Computed values

Within r2SCAN+D4, CO2 (space group #62) is found to have a formation energy of -1.40 eV/atom.
Ti2Ag (space group Cmmm) was studied in HISS (remark: doubtful: it includes the strain energy of another functional's geometry), where its relative energy vs. I4/mmm ordering equals 49.31 meV/atom.
AuBiOSe (space group #129) (lattice fixed to that of AgBiOSe) was studied in hybrid DFT (HSE06), where its mean NN distance equals 2.570 Å and its ⟨d⟩ from the Au site to its 8 NNs equals 2.811 Å.
Within MACE-MPA-0 (machine-learned potential), Rb2K2Ag2AsP (space group #1) (ordered P1 structure with 50% unlike-atom pairs) is found to have a volume of 31.1 Å³ per atom.